| Crystal | Space group | Case | Method | Energy barrier for interstitial copper migration in three dimensions from a machine-learned interatomic potential [eV] |
|---|---|---|---|---|
| rock salt niobium carbide | Fm3̄m, cubic | ion: Cu, by: interstitial, directions: 3 | a learned potential (on structures that it relaxed and DFT didn't) | 2.04 |